r2SCAN+rVV10//rev-vdW-DF2 gives the reaction cyclo[C(CH3)CHC(CH3)OSiO]* → SiOC(CH3)(CHC(CH3)(O))* on Rh(111) (remark: the same calculation in rev-vdW-DF2 missed its lab check; the slab's lower magnetic state isn't used) an activation barrier relative to the adsorbed reactant of 0.27 eV.
r2SCAN+rVV10 gives the reaction Si-O + HF → Si-F + H-O of one molecule with one Si-O bond in SiO₂ with an amorphous structure (at one 1.63 Å bond picked for a low transition state, with the attacked Si bonded to 4 O, and the leaving O to 2 Si at an angle of 125° to the bond, at the transition state) (remark: a learned potential made the glass) a Bader charge on Si at the site of attack of 3.26 e, a q_Bader(leaving O) of -1.55 e, an atoms-in-molecules (AIM) net charge of the molecule's fluorine of -0.79 e and a QTAIM charge of the transferred H atom of 0.69 e.
r²SCAN gives a Ga atom (bonded to 4 O; 3.38 Å from the defect) at interstitial H (charge -1; as a hydroxyl; nearest metals Ga at 2.4 Å, Zn at 2.5 Å, Zn at 2.9 Å, Zn at 2.9 Å and Ga at 3.1 Å) in non-crystalline InGaZnO₄ formed by cooling at 3 kelvin per picosecond (remark: not checked against measurements; a learned potential made the glass; metals trap two of the electrons, and in HSE06 such forms are almost never as stable as charge +1; without the cell's charged background, about 0.2 eV higher per unit of positive charge; with the core hole its sign may differ) a Ga 1s XPS binding energy shift (initial-state approximation) referenced to the mean of all Ga sites in the defect-free film of -0.38 eV and a ΔEB(Ga 1s, initial state) with respect to the same site in the defect-free cell of -0.05 eV.
LDA gives wurtzite GaN with Zn on 16.7% of the cation sites and Ta on 8.33% of the cation sites (stress-free, one quasi-random Ga36Zn8Ta4N48 cell, single domain) (remark: the same calculation in r2SCAN+rVV10 missed its lab check) a piezoelectric charge coefficient (d33) of 3.9 pm/V, a piezoelectric charge coefficient (d31) of -1.8 pm/V, a piezoelectric charge coefficient (d15) of -3.2 pm/V and a thin-film piezoelectric coefficient d33,f along c, substrate-clamped of 2.74 pm/V.
LDA predicts that rutile TiO₂ with 2 Ti replaced by Al and 2 O by F in a supercell of 8 formula units (lowest arrangement found, stress-free, space group Cm, the ideal rutile cell's axes a ≤ b) (remark: the same calculation in PBEsol on the r2SCAN+rVV10 structure missed its lab check) has an electronic contribution to the permittivity along a of 5.43, a b-axis optical permittivity of 5.43 and an optical dielectric constant along the c axis of 6.59.
LAK + Boltzmann transport predicts that hcp Ru(0001) with a thin melt-quenched TaN overlayer (layer of 43 atoms per nm², mean of 2 samples, 101 Å² surface cell) (remark: the same calculation in r2SCAN missed its lab check; a learned potential made the layer) has a 1 − p, with p the Fuchs specularity parameter (0 for specular reflection) of 0.752 and a surface-scattering contribution to the resistivity–thickness product per surface, thick-film limit of 5.39 μΩ cm nm.
PBE0-D3(BJ)//ωB97X-D3(BJ) gives the reaction AsH₂(OH)(g) → AsH₂(g) + OH(g) (remark: not checked against measurements) an energy required to break the bond at T = 0 K of 3.16 eV.
r2SCAN+rVV10 gives Ta4 cluster adsorbed on clean TiN(100) (lowest heaped or upright form) a smallest Ta-Ta separation within the cluster of 2.57 Å, a shortest distance to a surface N atom of 2.04 Å, a net Bader charge of the cluster of 0.59 e, a cluster net spin magnetic moment from Hirshfeld analysis of 3.8 μ_B and an E_adh, frozen free-cluster reference (positive = bound) of 7.64 eV.
GGA-PBEsol gives lanthanum-doped wurtzite GaN (41.7% of cation sites) (stress-free, one quasi-random Ga28La20N48 cell) (remark: not checked against measurements) a clamped static relative permittivity perpendicular to the c axis of 21.54 and a static dielectric constant along c at fixed strain of 23.12.
rev-vdW-DF2 gives surface-bound OH on the Si-terminated (112) plane of tetragonal-phase MoSi₂ (1.24 nm² cell) (remark: not checked against measurements) an integral formation energy per adsorbate at 0.8 nm⁻², H₂O(g)/H₂(g) references of -1.34 eV, an integral formation energy per adsorbate at 3.2 nm⁻², H₂O(g)/H₂(g) references of -1.29 eV and an integral formation energy per adsorbate at 4.8 nm⁻², H₂O(g)/H₂(g) references of -1.25 eV.
RPBE predicts that H₂S on clean Mo(110) (coverage 0.89 per nm², intact) (remark: at best metastable, as a reacted form is lower in r2SCAN+rVV10) has a shortest adsorbate–surface S–Mo distance of 2.48 Å.
LAK with a full core hole on r2SCAN geometries gives an O atom (neighbours Zn at 2.00 Å (which has 4 O), Zn at 2.01 Å (5 O), In at 2.17 Å (5 O), Zn at 2.20 Å (5 O)) in amorphous In-Zn-O with In:Zn = 1:3 (defect-free, quenched sample 2, 1 eV broadening, energy scale calibrated to ZnO's measured peak) (remark: not checked against measurements; a learned potential made the glass) a cross section at the 1st of 3 maxima in the O K-edge NEXAFS spectrum of 0.89 Mb, a maximum cross-section σ_max of O K-edge absorption peak 2 of 3 of 0.88 Mb and a photoabsorption cross-section σ at the 3rd of 3 O K-edge peaks of 0.38 Mb.
LAK on r2SCAN geometries predicts that an O atom (bonded to 3 In; to 4 In without the defect; 3.74 Å from the defect) at interstitial H (charge +1; as a hydroxyl; nearest metals In at 2.7 Å, In at 2.7 Å, In at 2.9 Å, Ga at 2.9 Å and In at 3.0 Å) in amorphous In-Ga-O with In:Ga = 1:1 (remark: such values missed their lab check; a learned potential made the glass) has a ¹⁷O NMR quadrupolar coupling parameter C_Q of 2.19 MHz.
r²SCAN predicts that a strontium atom occupying an aluminum lattice site (Sr(Al)) in wurtzite AlN (in its lowest form at each charge) (remark: not checked against measurements) has a charge-state -1 relaxation volume, Fermi level pinned to the valence band edge of 17.0 Å^3, an Ω_rel for q = -1 with EF at the conduction-band minimum of 10.2 Å^3, a biaxial strain coefficient of the formation energy ((001) plane, tensile strain positive) in charge state -1, Fermi energy at the valence-band maximum of -469 meV/% and a formation energy change per unit tensile strain under [100] uniaxial stress, q = -1, EF at the valence band maximum of -167 meV/%.
rev-vdW-DF2 predicts that the reaction Al(N(CH3)2)2* → Al(N(CH3)2)* + N(CH3)2* on Al-terminated RuAl(100) (remark: this method puts whole depositions too far uphill) has a reaction energy at infinite separation of the adsorbed species of 0.53 eV.
r²SCAN gives near-interfacial V_O in an amorphous Al₂O₃/In₃GaZn₂O₈ bilayer, both layers amorphous (0.4 Å into the amorphous Al2O3 from interface 1, total charge +2, reaction: H in the O vacancy + H on a nearby anion → the vacancy + H2) (remark: one path at one site in one model; may include a change elsewhere in the stack; only H's modes are counted; not checked against measurements) a zero-point energy correction to the forward activation energy, with hydrogen of -0.140 eV, a ZPE correction to the forward barrier (D) of -0.099 eV, a zero-point energy correction to the reverse barrier for hydrogen of -0.026 eV, a zero-point energy correction to the reverse barrier for deuterium of -0.019 eV, a zero-point energy correction to the reaction energy, with hydrogen of -0.114 eV and a difference in zero-point energy between products and reactants, with deuterium of -0.080 eV.